Formula; System; Functional; Remark; (+2/+1) charge transition level above the VBM of 4H-SiC [eV]; (+1/0) charge transition level above the VBM of 4H-SiC [eV]
Si at the C site near the SiO2/polar 4H-SiC interfaces, model no. 3; 0.7 Å deep in 4H-SiC from interface 1, SiO2 on the (0001) Si face, 4-fold Si-coordinated site; HISS; "one site in one model; a metastable level in HSE06; the same calculation in HSE06 missed its lab check"; 0.49; 0.11